First-principles data

cinnabar (HgS) (P3221), interstitial Mg by r²SCAN+rVV10, against HSE06's band edges => donor level below the CBM 0.64 eV, min(E_T − E_V, E_C − E_T) for the deepest defect level 0.64 eV
Nb4RuTa4 (I4/mmm, tetragonal), (6 3 1) facet by r²SCAN => γ_surf 2.83 J/m²